First-principles data

At the r²SCAN+rVV10 level, WN2O7 [P21] shows a volume of 12.2 Å³ per atom. According to r²SCAN+rVV10, Ni2GeTe5 [#160] has a density of 7.20 g/cm³, an energy above competing phases of 22 meV/atom, a cohesive energy of 3.48 eV/atom and a states at Fermi level of 0.44 per eV per atom. At the r2SCAN meta-GGA level, CoIr7(211) surface [#225] shows a surface energy of 2.93 J/m². At the r2SCAN meta-GGA level, Ni2AlZr2N5 [Pc] shows a net magnetic moment of 0.10 μB per atom. According to r2SCAN meta-GGA, Mn3Fe(001) surface [#123] has a surface energy of 1.99 J/m². At the r2SCAN meta-GGA level, Mn3Ir [#139] shows a formation energy of -0.35 eV per atom. According to PBEsol+DMFT at 600 K with a fixed double counting, paramagnetic, ZrFeP [P-62m] (double counting: fixed, bands: pbesol, kelvin: 600) has a paramagnet's gap by DMFT of 0.0 eV, a mass enhancement by DMFT of 3.02, an electronic heat capacity coefficient γ by DMFT, per formula unit of 41.3 mJ/(mol K²), a paramagnet's largest lasting local moment along one axis by DMFT of 1.16 μB and a largest instantaneous local moment along one axis by DMFT of 1.99 μB. According to r2SCAN meta-GGA, Zr2TiN4 [#227] has a density of 5.32 g/cm³ and a cohesive energy of 6.66 eV/atom. According to diffusion Monte Carlo on cohesion (with LDA's fixed nodes), cesium strontium iodide [#62] has a cohesive energy by diffusion Monte Carlo of 3.23 eV per atom. According to r2SCAN meta-GGA, FePdPt2 [P4/mmm] has a net magnetic moment of 0.00 μB per atom. According to r²SCAN+U, Zn2InMoO5 [#160] (remark: the magnetic order is undecided) has a net magnetic moment of 0.33 μB per atom. According to r2SCAN meta-GGA, MnCoB4 [#11] has a formation energy of -0.17 eV per atom.